Calculated properties

rev-vdW-DF2 run on adsorbed Al(N(CH3)2)Cl2 on the mixed Al–Ru-terminated (110) facet of RuAl finished: d(Al_ads–Ru_surf), shortest = 2.62 Å, shortest Al-Al bond length at the adsorbate/surface interface = 2.70 Å, d(Cl_ads–Ru_surf), shortest = 2.63 Å, carbon–hydrogen bond length in the adsorbate = 1.18 Å, aluminum–nitrogen bond length in the adsorbate = 1.87 Å, carbon–nitrogen bond length in the adsorbate = 1.42 Å